1. tetragonal ordered Mo0.5W0.5Ni3 [P4/mmm, #123], 1 + 1 superlattice: OFR2 computed band gap 0.0 eV
2. monoclinic Pt3PdCoNiSi6 [Pm, #6]: PBEsol computed band gap 0.0 eV